First-principles data

ScAlPb4Nb2O12 [Amm2]
functional: HSEsol
remark: doubtful: it includes the strain energy of another functional's geometry
ScPb$_2$NbO$_6$–AlPb$_2$NbO$_6$ mixing energy (Pmm2 endmembers as reference): -7.772 meV atom⁻¹